DFT results

harmonic transition-state theory on optB88-vdW//rev-vdW-DF2 predicts that SiH2I2* dissociation to SiH2I* + I* at the (110) surface of molybdenum (remark: the same calculation in rev-vdW-DF2 missed its lab check on barriers; it probably has a faster way to split; no saddle, as the path falls straight to the products; a reactant or product has no intact minimum; further bonds break past the saddle) has a log10(k_rev/s⁻¹) at 300 °C, per site at unit coverages of 8.6.

harmonic transition-state theory on RPBE//rev-vdW-DF2 gives the reaction Ru(cyclo[CH2CHCHCHCHCH])* → Ru* + cyclo[CH2CHCHCHCHCH]* on Ru(0001) precovered with 9.8 O per nm² (1.02 nm² cell) (remark: the layer rearranges into a higher form than its reference, and a lower one may exist; an adsorbed state may be short-lived; the barrier may be too high, as the path starts above the reactants' lowest state; DFT didn't follow the whole path) a log10(k_rev/s⁻¹) at 300 °C, per site at unit coverages of -2.4.